DFT results

DFT (r2SCAN) run on Si dangling bond (backed by three Si) near the interface of SiO2 on Si(001) under 1.5% biaxial tension, interface 2, 0.9 Å on the Si side, Fermi level at the Si valence-band top, referenced to H2 molecules (remark: one site in one model; not checked against measurements) finished: defect formation energy from the H-passivated site, charge state +1 = 1.46 eV, defect formation energy from the H-passivated site, charge state 0 = 1.05 eV, defect formation energy from the H-passivated site, charge state -1 = 1.66 eV